Calculated properties

DFT (LDA) gives CaYSe2 (R-3m) (+1.5% isotropic strain within the (0001) plane) a density of states within about 0.2 eV of the Fermi level of 0.366 states/eV per atom, a mean Fermi velocity of 6.393 10⁵ m/s, an energy relative to the unstrained cell of 3.533 meV/atom and a mean in-plane stress, positive in tension of 1.635 GPa.
PBEsol+D3(BJ)+SOC predicts that IrB (Cmcm) (+1.5% isotropic strain within the (010) plane) has a density of states within about 0.2 eV of the Fermi level of 0.117 states/eV per atom, an energy relative to the unstrained cell of 8.340 meV/atom and a mean in-plane stress, positive in tension of 8.186 GPa.
hybrid DFT (HSE06) predicts that B4N3Sb (Amm2) has a density of states within about 0.2 eV of the Fermi level of 0.123 states/eV per atom.
HSE12s+SOC gives Ti2AuNiCu2In2 (P-4m2) (on the lattice of Zr2AuNiCu2In2) a density of states within about 0.2 eV of the Fermi level of 0.267 states/eV per atom.
DFT (r2SCAN) predicts that Ga2AlNAs2 (P-3m1) has a density of states within about 0.2 eV of the Fermi level of 0.306 states/eV per atom.
PBEsol+D3 gives TeO2Br2 (P4/mmm) a density of states within about 0.2 eV of the Fermi level of 0.613 states/eV per atom.
rev-vdW-DF2 predicts that ZrTiSe3Te (Cm) (at 4.5 GPa) has a density of states within about 0.2 eV of the Fermi level of 0.284 states/eV per atom.
HSEsol predicts that LaY2B6 (R-3m) (+1% biaxial strain in the (0001) plane) has a density of states within about 0.2 eV of the Fermi level of 0.323 states/eV per atom.
optB88-vdW predicts that PdAs2O6 (P-31m) (+1% biaxial strain in the (10-10) plane) has a density of states within about 0.2 eV of the Fermi level of 0.445 states/eV per atom.
SOGGA predicts that InGa4As3Sb2 (R3m) has a density of states within about 0.2 eV of the Fermi level of 0.030 states/eV per atom.
DFT (r2SCAN) predicts that FeNiCu2 (I-4m2) (on the lattice of FePtCu2) has a density of states within about 0.2 eV of the Fermi level of 0.573 states/eV per atom, a mean Fermi velocity of 3.865 10⁵ m/s, a spin polarisation near the Fermi level of -47.97 %, a largest spin moment on one atom of 3.345 μB and an orbital moment of the most magnetic element of 0.069 μB.
MS-B86bl predicts that BaRhIrSn2 (P4/nmm) (remark: doubtful: the k-mesh, or the interpolation on it, may be too coarse) has a density of states within about 0.2 eV of the Fermi level of 0.651 states/eV per atom.
BEEF-vdW predicts that Co5Cu3 (R-3m) (+1.5% biaxial strain in the (0001) plane) has a density of states within about 0.2 eV of the Fermi level of 1.091 states/eV per atom, a spin polarisation near the Fermi level of -74.26 % and a largest spin moment on one atom of 1.660 μB.
WC gives Hf2TaW6 (C2/m) a density of states within about 0.2 eV of the Fermi level of 0.743 states/eV per atom.
SCAN+rVV10 predicts that In2GaS (Cmcm) has a density of states within about 0.2 eV of the Fermi level of 0.357 states/eV per atom.
MGGAC gives MoRh6Sn (P4/mmm) (-1% isotropic strain within the (001) plane) a density of states within about 0.2 eV of the Fermi level of 0.571 states/eV per atom.
LDA+SOC predicts that USi3 (Pm-3m) (+1% isotropic strain within the (001) plane) has a density of states within about 0.2 eV of the Fermi level of 0.895 states/eV per atom, a mean Fermi velocity of 3.635 10⁵ m/s, an energy relative to the unstrained cell of 2.812 meV/atom and a mean in-plane stress, positive in tension of 2.799 GPa.
optB88-vdW gives Rb2BaPtO4 (I-4m2) (remark: doubtful: a missing or small moment may come from starting with too little spin, or none) a density of states within about 0.2 eV of the Fermi level of 1.427 states/eV per atom.
DFT (r2SCAN) gives Nb2Co2In (P4/mbm) (+3% axial strain in the [100] direction) a density of states within about 0.2 eV of the Fermi level of 0.750 states/eV per atom, an energy relative to the unstrained cell of 6.717 meV/atom and a uniaxial stress, positive in tension of 4.480 GPa.
DFT (LDA) gives Ge2SiC (R-3m) (under 1 GPa pressure) a density of states within about 0.2 eV of the Fermi level of 0.201 states/eV per atom.
WC predicts that NbRh (P4/mmm) has a density of states within about 0.2 eV of the Fermi level of 0.816 states/eV per atom and a mean Fermi velocity of 6.107 10⁵ m/s.
SCAN+rVV10 predicts that 1T-HfTe2 (P-3m1) (+3.6% shear strain between [11-20] and [0001]) has a density of states within about 0.2 eV of the Fermi level of 0.201 states/eV per atom and a mean Fermi velocity of 3.901 10⁵ m/s.
HSEsol gives Au6In (R-3) a density of states within about 0.2 eV of the Fermi level of 0.246 states/eV per atom.
WC predicts that Hf2N (P4_2/mnm) has a density of states within about 0.2 eV of the Fermi level of 0.418 states/eV per atom.